First-principles data

formula	case	method	remark	log10 of the net rate per site in s⁻¹ at 150 °C, ignoring competing reactions	log10 of the net rate per site in s⁻¹ at 250 °C, ignoring competing reactions	log10 of the net rate per site in s⁻¹ at 350 °C, ignoring competing reactions	log10 of the net rate per site in s⁻¹ at 450 °C, ignoring competing reactions
W(110) (clean surface)	reaction C6H13F3NSi* → C3H4F3* + C3H9NSi* at a full inhibitor layer of (dimethylamino)dimethyl(3,3,3-trifluoropropyl)silane (bound by SiMe2(C2H4CF3)(NMe2) → SiC6H13NF3* + CH3*; 1.3 per nm²), 1.48 nm² supercell	transition-state theory on rev-vdW-DF2//r²SCAN+rVV10	r2SCAN+rVV10 missed its lab check on layers' densities and losses; faster ways of decomposing weren't searched; the product can fall back, so it assumes a further step that takes 1 s; the products may lie far above their lowest places; with estimated vibrations	-1.0	-0.8	-0.7	-0.7